Calculated properties

Within r2SCAN+rVV10//rev-vdW-DF2, AlF adsorbed on Al-terminated NiAl(100) (remark: the same calculation in rev-vdW-DF2 missed its lab check on binding energies) is found to have a harmonic-oscillator adsorption free energy at 10 Pa, 200 °C of -1.70 eV, a harmonic-oscillator adsorption free energy at 10 Pa, 300 °C of -1.47 eV and a harmonic-oscillator adsorption free energy at 10 Pa, 400 °C of -1.24 eV.
Within optB88-vdW//rev-vdW-DF2, cyclo[C(CH2)CHCHCHCH] adsorbed on Al-terminated D023-ZrAl3(110) (remark: the same calculation in rev-vdW-DF2 missed its lab check on binding energies) is found to have a harmonic-oscillator adsorption free energy at 10 Pa, 200 °C of -0.68 eV, a harmonic-oscillator adsorption free energy at 10 Pa, 300 °C of -0.42 eV and a harmonic-oscillator adsorption free energy at 10 Pa, 400 °C of -0.16 eV.
Al(Me-amd)Cl2 adsorbed on Al-terminated θ-CuAl2(001) (Me-amd: N,N'-dimethylacetamidinate) was studied in optB88-vdW//rev-vdW-DF2 (remark: the same calculation in rev-vdW-DF2 missed its lab check on binding energies), where its harmonic-oscillator adsorption free energy at 10 Pa, 300 °C equals 0.01 eV and its harmonic-oscillator adsorption free energy at 10 Pa, 400 °C equals 0.36 eV.
AlH2Cl on η2-CuAl(001) with mixed Al/Cu termination (cell axes ordered b < c < a) was studied in rev-vdW-DF2 (remark: this method missed its lab check on binding energies), where its harmonic-oscillator adsorption free energy at 10 Pa, 200 °C equals -0.81 eV, its harmonic-oscillator adsorption free energy at 10 Pa, 300 °C equals -0.56 eV and its harmonic-oscillator adsorption free energy at 10 Pa, 400 °C equals -0.31 eV.
Within rev-vdW-DF2, cyclo-CH2CH2CH2CH2CH2 adsorbed on Rh(100) (remark: this method missed its lab check on binding energies) is found to have a harmonic-oscillator adsorption free energy at 10 Pa, 200 °C of 0.47 eV, a harmonic-oscillator adsorption free energy at 10 Pa, 300 °C of 0.72 eV and a harmonic-oscillator adsorption free energy at 10 Pa, 400 °C of 0.96 eV.
the MoO2I adsorbate on Mo(111) was studied in r2SCAN+rVV10//rev-vdW-DF2 (remark: the same calculation in rev-vdW-DF2 missed its lab check on binding energies; a pose with a barely broken bond is lower; some starts fell apart, so it may be short-lived), where its harmonic-oscillator adsorption free energy at 10 Pa, 200 °C equals -6.08 eV, its harmonic-oscillator adsorption free energy at 10 Pa, 300 °C equals -5.77 eV and its harmonic-oscillator adsorption free energy at 10 Pa, 400 °C equals -5.47 eV.